HSE06 hybrid DFT gives B on Al's site next to Ca on Al's site in wurtzite AlN (space group P63mc) (charge +1, spin 1, about C1 symmetry, nucleus: Al with 4 N at 1.83 to 1.91 Å, 1.91 Å from the atom with the most spin) (remark: the isotropic part lacks core polarization) a smallest-magnitude principal value of the ²⁷Al hyperfine tensor of -11.4 MHz, an aluminum-27 A-tensor principal value ranked second by magnitude of -13.3 MHz and a ²⁷Al principal hyperfine constant A<sub>ii</sub> (largest in magnitude) of -13.9 MHz.